Simulation summary

crystal	symmetry	functional	result
ZrTiNi2H6	Amm2	r2SCAN+rVV10	width of the photon-energy interval showing hyperbolic behaviour 0.00 eV; C* value in CIELAB colour space 2; lightness L* 73; red–green coordinate a* 0.00; b* 2; minimum principal-axis plasma energy ħω_p,min 3.25 eV
Ba3CaIr2O9	P-3m1	r²SCAN	width of the photon-energy interval showing hyperbolic behaviour 0.32 eV; lightness L* 52; red–green coordinate a* -4; minimum principal-axis plasma energy ħω_p,min 0.91 eV; solar absorptance of a flat surface 78 %; T_vis (daylight, 10 nm thick film) 73 %
CdSb7As	P3m1	r2SCAN+rVV10	width of the photon-energy interval showing hyperbolic behaviour 0.00 eV; C* value in CIELAB colour space 3; lightness L* 90; red–green coordinate a* -2; b* -3; minimum principal-axis plasma energy ħω_p,min 2.30 eV
BaNi2Si2	Cmcm	r²SCAN	width of the photon-energy interval showing hyperbolic behaviour 0.00 eV; C* value in CIELAB colour space 5; lightness L* 73; red–green coordinate a* 1; b* 5; minimum principal-axis plasma energy ħω_p,min 2.92 eV